{"formula": "BCl2(NC4H8)⁺ → Cl⁺ + BCl(NC4H8) in the gas phase", "case": "ligand: pyrrolidino", "xc": "ωB97M-V//ωB97X-D3(BJ)", "remark": "not checked against measurements", "ΔE of dissociation at 0 K [eV]": 9.48}
{"formula": "V_Al + 2 H near the a-Al2O3/a-InGaZnO4 interface", "case": "distance from interface 1 into the amorphous Al2O3: 1.8 Å", "xc": "HSE06", "remark": "one site in one model; includes a wider rearrangement of the stack; not checked against measurements", "E_reaction (passivation, H2 reservoir) at EF = E_midgap of amorphous InGaZnO4, negative for exothermic [eV]": -5.75}
{"formula": "diamond-cubic germanium", "sg": "Fd-3m", "case": "point defect Ni_i, 0 charge state, lattice parameters fixed at experimental values", "xc": "r2SCAN", "remark": "such values missed their lab check; one k-point can split like atoms by about 0.3 eV", "average change in germanium 2p binding energy from its perfect-crystal value for 6 atoms 2.4 Å from the defect center (initial-state approximation) [eV]": -0.08, "initial-state chemical shift of the germanium 2p binding energy for one atom 3.6 Å from the centre of the defect, referenced to the perfect lattice [eV]": 0.02, "average change in germanium 2p binding energy from its perfect-crystal value for 7 atoms 3.7 Å from the defect center (initial-state approximation) [eV]": -0.02, "average change in germanium 2p binding energy from its perfect-crystal value for 3 atoms 4.7 Å from the defect center (initial-state approximation) [eV]": 0.07}
{"formula": "one Ni interstitial in carbon-doped oxide (SiCOH) with a methyl-to-Si ratio of 1/3", "case": "in charge state +2, EF = (E_VBM + E_CBM)/2, averaged over the most favourable site per cell", "xc": "r2SCAN", "remark": "not checked against measurements; the glass is a bond-switching model", "E_sol (ref. bulk Ni) [eV]": 4.65, "solution energy with a gas-phase Ni atom as reference [eV]": 0.06}
{"formula": "MgO", "sg": "Fm-3m", "case": "F on O's site next to a vacancy of Mg, charge 0, spin 1/2, about C4v symmetry, nucleus: O with 6 Mg at 2.08 to 2.14 Å, 2.94 Å from the atom with the most spin, mean of 4 alike", "xc": "HSE06", "remark": "HSE06, which gave the structure, may spread the hole too far", "¹⁷O HFC principal value Aii (lowest in magnitude) [MHz]": 2.79, "intermediate-magnitude principal value of the ¹⁷O hyperfine tensor [MHz]": 2.82, "largest-magnitude principal value of the ¹⁷O hyperfine tensor [MHz]": -12.0, "core-polarization contribution to the ¹⁷O isotropic hyperfine coupling constant [MHz]": 3.96}
{"formula": "amorphous ternary oxide containing indium and zinc in a mole ratio of 5 to 1", "case": "O atom (bonded to 3 In and 1 Zn; 3.63 Å from the defect) at an O vacancy (charge +2; the missing O was bonded to 3 In and 1 Zn; nearest metals In at 2.2 Å, In at 2.3 Å, Zn at 2.7 Å, In at 2.7 Å and In at 3.4 Å)", "xc": "HSE06 on r²SCAN geometries", "remark": "such values missed their lab check; a learned potential made the glass; the sign means little, as η is near 1", "C_Q (e²qQ/h) of ¹⁷O [MHz]": -1.16}
{"formula": "F diffusion along the bcc-W Σ13 (510)[001] symmetrical tilt grain boundary", "xc": "RPBE", "remark": "the same calculation in r2SCAN missed its lab check", "segregation energy from the W lattice interior, most stable bulk site as reference (negative = stable segregation) [eV]": -3.36}
{"formula": "a single Sb adatom on Pd(111)", "xc": "transition-state theory on PBEsol", "remark": "the same calculation in r2SCAN+rVV10 missed its lab check on barriers", "per-path rate constant for hopping in the lowest-barrier direction at 25 °C [s⁻¹]": 9.6e+09, "per-path rate constant for hopping in the lowest-barrier direction at 100 °C [s⁻¹]": 2.9e+10, "per-path rate constant for hopping in the lowest-barrier direction at 250 °C [s⁻¹]": 1e+11}
{"formula": "ordered Hf0.5Zr0.5O2", "sg": "Pc", "case": "point defect Cr_Hf, polar orthorhombic phase, Hf and Zr in alternate (001) planes, charge 0, spin 1, about C1 symmetry, nucleus: Cr with 6 O at 1.79 to 2.15 Å, part of the defect and with the most spin", "xc": "r²SCAN on HSE06 geometries", "N↑ − N↓ in the atom's Voronoi cell [electrons]": 2.021}
{"formula": "the aqueous reaction NH2OH + Ge(GeH3)4 → Ge(GeH3)3(ONH2) + GeH4", "case": "undissociated molecules at 1 mol/L in pure water, no explicit solvent", "xc": "ωB97M-V/SMD//B3LYP-D4", "remark": "checked against only a few measurements", "G(products) − G(reactants) at 25 °C [kJ/mol]": 26.5, "electronic reaction energy ΔE [kJ/mol]": 37.2}
{"formula": "AlF3* → AlF2* + F* on the Al-terminated D0₂₃ ZrAl3(110) surface", "xc": "RPBE//rev-vdW-DF2", "Ea from the adsorbed reactant [eV]": 0.47, "transition-state energy referenced to the vapour-phase reactant [eV]": -1.26}
{"formula": "otherwise H-covered 3C-SiC(001)-2×1", "case": "reaction H(g) + Cl* → HCl(g) (abstraction by a radical) at a surface Si atom, H* on an Si next to the site, 1.52 nm² cell", "xc": "RPBE//r²SCAN+rVV10", "remark": "r2SCAN+rVV10 missed its lab check on barriers", "ΔE‡ (from the adsorbed state) [eV]": 0.27, "apparent activation energy (TS relative to the separated reactants) [eV]": 0.31, "reverse barrier from the adsorbed products [eV]": 0.79, "energetic span δE, max(Ej − Ei) with state j after state i, desorption included [eV]": 0.31}
{"formula": "amorphous In-Ga oxide (In:Ga = 1:1)", "case": "O atom (neighbours Ga at 1.83 Å (which has 4 O), In at 2.08 Å (5 O), In at 2.22 Å (6 O)), defect-free, quenched sample 5, 1 eV broadening, energy scale calibrated to ZnO's measured peak", "xc": "r²SCAN with a full core hole", "remark": "such values missed their lab check; a learned potential made the glass", "O K-edge absorption threshold (taken at a cross-section of 0.25 Mb) [eV]": 531.73, "centre of gravity of the oxygen K-edge X-ray absorption spectrum over 528–548 eV [eV]": 538.51, "O K-edge XANES peak energy (peak 1 of 4) [eV]": 533.1, "O K-edge photoabsorption peak location (no. 2 of 4) [eV]": 536.5, "O K-edge XANES peak position (peak 3 of 4) [eV]": 539.3, "energy of the 4th of 4 peaks in the oxygen K-edge X-ray absorption spectrum [eV]": 543.0}
{"formula": "the aqueous cleavage of the Si-C bond of Si(OH)3-CH3 (a cluster model of a low-k organosilicate) by HF", "case": "no further explicit waters, etchant at 1 mol/L, associative path", "xc": "DLPNO-CCSD(T)/CBS//B3LYP-D4 plus ωB97M-V/SMD solvation", "remark": "this method missed its lab check", "ΔG of the reactant complex vs. separated reactants (25 °C) [kJ/mol]": 6.0, "first transition-state free energy with respect to infinitely separated reactants (silicon–fluorine bond formation and hydrogen transfer, 25 °C) [kJ/mol]": 109.2, "ΔG(separated reactants → intermediate adduct) at 25 °C [kJ/mol]": 59.9, "ΔG‡(TS2) with respect to the separated reactants for Si–C scission with H transfer at 25 °C [kJ/mol]": 167.0, "G(product complex) − G(separated reactants) at 25 °C [kJ/mol]": -112.9}
{"formula": "loss of one O atom from adsorbed CO2 to the Hf/N-terminated HfN(100) surface, leaving CO* and O*", "xc": "RPBE//rev-vdW-DF2", "remark": "not checked against measurements", "ΔE of reaction with adsorbates at infinite separation [eV]": -0.23}
{"formula": "HCO on Cp-precovered Ir(211) (1.6 Cp/nm²)", "case": "supercell area of 1.82 nm²", "xc": "rev-vdW-DF2", "remark": "this method missed its lab check on clean surfaces", "ΔEf (vs. CH4(g), H2O(g), H2(g)) [eV]": 0.69}